First-principles data

crystal & space group & system & method & result & expt. \\
\hline
Be2SiO4 & I-42d & - & r²SCAN & electronic permittivity by r2SCAN 2.93 & - \\
GePS & Pnma, #62 & - & r²SCAN & net magnetic moment 0.00 μB/atom & - \\
Fe$_2$Co$_7$Al$_2$B$_8$(116) & I-4m2, #119 & - & r²SCAN & surface energy 2.29 J/m2 & - \\
scandium aluminate & P2$_1$/c, #14 & - & r²SCAN & bulk modulus 162 GPa & ScAlO3 (orthorhombic perovskite, Pnma): bulk modulus 218 GPa (298 K) \\
Sc3ZnB4 & Pmmm & - & r²SCAN & bulk modulus 140 GPa & - \\
Nd$_3$Th & Pm-3m, #221 & - & r²SCAN with the coupling to phonons & Sommerfeld coefficient γ in r2SCAN 28.12 mJ/(mol K²) & - \\
In$_3$AsSe$_3$ & Cm, #8 & - & r²SCAN+rVV10 & formation energy -0.57 eV/atom & - \\
Li2Ag4Te3 & P-3m1 & (01-11) surface & r²SCAN+D4 & ionization energy 4.59 eV & - \\
MnAlB4 & P6/mmm & - & r²SCAN & volume 8.4 Å³/atom & - \\
Ba$_3$AgBi$_4$O$_{12}$ & I4/mmm, #139 & - & r²SCAN & net magnetic moment 0.00 μB/atom & - \\
Zr$_4$O$_7$(O$_2$) & P1, #1 & - & r²SCAN & electronic permittivity by r2SCAN 4.96 & - \\
ordered MgSe$_{0.5}$S$_{0.5}$(10-17) & R-3m, #166 & - & r²SCAN+rVV10 & surface energy 0.68 J/m2 & - \\